CoFe (Pm-3m), (110) surface, 4.0 Å film; HSE06 hybrid DFT (remark: doubtful: it includes the strain energy of another functional's geometry); surface energy 2.69 J/m2
Mg$_2$AgAlS$_4$(100) surface (#121), film thickness 5.7 Å; PBEsol+D3(BJ) (remark: doubtful: it includes the strain energy of another functional's geometry); surface energy 1.16 J/m2
Zr$_2$Ge(100) surface (#129), film thickness 9.8 Å; GGA-PBEsol; surface energy 1.99 J/m2
tetragonal sodium alanate(101) surface, film thickness 4.5 Å; r2SCAN meta-GGA; surface energy 0.18 J/m2
SrB$_2$C$_2$(100) surface (#127), film thickness 10.8 Å; PET-OMat-S (machine-learned potential); surface energy 1.95 J/m2
SrMg2O3 (Immm), (100) surface, 10.0 Å film; MACE-MPA-0 (machine-learned potential); surface energy 1.20 J/m2
MgMnSi(100) surface (#129), film thickness 3.8 Å; DFT-LDA (remark: doubtful: it includes the strain energy of another functional's geometry); surface energy 1.74 J/m2
tin monosulfide(110) surface (#87), film thickness 11.8 Å; MACE-MPA-0 (machine-learned potential); surface energy 0.07 J/m2
Ba2Sr7 (P-3m1), (0001) surface, 12.3 Å film; r²SCAN+D3(BJ)+SOC (remark: doubtful: it includes the strain energy of another functional's geometry); surface energy 0.49 J/m2
SrPbSe$_2$(110) surface (#123), film thickness 15.4 Å; HSE06 hybrid DFT (remark: doubtful); surface energy 0.19 J/m2
Ba$_2$Bi$_2$O$_2$Te$_3$(010) surface (#12), film thickness 8.7 Å; DFT-LDA (remark: doubtful: it includes the strain energy of another functional's geometry); surface energy 0.62 J/m2
TiNbMo$_5$(010) surface (#42), film thickness 11.2 Å; PET-OMAD-S (machine-learned potential); surface energy 2.65 J/m2
NbPtGe(001) surface (#62), film thickness 15.0 Å; r²SCAN+SOC (remark: doubtful: it includes the strain energy of another functional's geometry); surface energy 1.86 J/m2
Ag$_5$Al$_2$(0001) surface (#166), film thickness 15.8 Å; EAM (force field); surface energy 0.88 J/m2
Fe5Pd7 (C2/m), (100) surface, 13.2 Å film; GGA-PBEsol; surface energy 2.36 J/m2
TaNbMoMn (P4mm), (110) surface, 13.2 Å film; MS0 (remark: doubtful: it includes the strain energy of another functional's geometry); surface energy 2.87 J/m2
La3RhPt2In3 (P-62m), (10-10) surface, 19.9 Å film; vdW-DF3-opt2 (remark: doubtful: it includes the strain energy of another functional's geometry); surface energy 1.25 J/m2
L12 ZrPt$_3$(111) surface, film thickness 6.9 Å; r2SCAN meta-GGA; surface energy 1.95 J/m2
Ca$_6$Pd$_2$Ge(10$\bar{1}$0) surface (#189), film thickness 6.7 Å; r2SCAN meta-GGA; surface energy 0.61 J/m2
Mo$_2$Si$_3$C$_5$(010) surface (#44), film thickness 7.6 Å; PET-MAD-S 1.6 (machine-learned potential); surface energy 1.76 J/m2
AgCu$_5$(110) surface (#38), film thickness 6.7 Å; GGA-PBEsol; surface energy 1.61 J/m2
PrTiGe(100) surface (#129), film thickness 4.0 Å; GGA-PBEsol; surface energy 1.45 J/m2
YCuIn(10$\bar{1}$0) surface (#189), film thickness 12.9 Å; PET-MAD-S 1.6 (machine-learned potential); surface energy 1.42 J/m2
MgHgZn$_2$S$_4$(11$\bar{2}$0) surface (#160), film thickness 7.8 Å; DFT-LDA (remark: doubtful: it includes the strain energy of another functional's geometry); surface energy 0.55 J/m2
Sc3Rh (Pnma), (010) surface, 12.6 Å film; HSE06 hybrid DFT (remark: doubtful: it includes the strain energy of another functional's geometry); surface energy 1.37 J/m2
LaYAgZn (F-43m), (110) surface, 10.3 Å film; MACE-MPA-0 (machine-learned potential); surface energy 0.79 J/m2
cubic dizirconium carbide(001) surface (#227), film thickness 7.0 Å; HSE06 hybrid DFT (remark: doubtful: it includes the strain energy of another functional's geometry); surface energy 1.88 J/m2
Na5BrI4 (I4/mmm), (110) surface, 12.7 Å film; PET-MAD-S 1.6 (machine-learned potential); surface energy 0.13 J/m2
Sc$_4$PtNi$_2$Au(10$\bar{1}$0) surface (#166), film thickness 5.3 Å; r2SCAN meta-GGA; surface energy 1.46 J/m2
Y$_5$CuGa$_4$(101) surface (#123), film thickness 13.7 Å; r²SCAN+SOC (remark: doubtful: it includes the strain energy of another functional's geometry); surface energy 1.34 J/m2
Ti4AuAsN2 (P-6m2), (11-20) surface, 6.1 Å film; r2SCAN meta-GGA; surface energy 1.83 J/m2
Al$_2$Cu(010) surface (#11), film thickness 5.6 Å; HSE06 hybrid DFT (remark: doubtful: it includes the strain energy of another functional's geometry); surface energy 1.02 J/m2